Calculated properties

W (space group Im-3m), step along [1-10] on the (110) surface, unreconstructed, one layer high, from the vicinal (3 3 -2) surface with terraces 4.7 Å wide
functional: LDA on rescaled PBEsol geometries
remark: the same calculation in r2SCAN+rVV10 missed its lab check
step formation energy E_step per unit cell along the step: 1022 meV
step energy per unit length: 230.0 meV/Å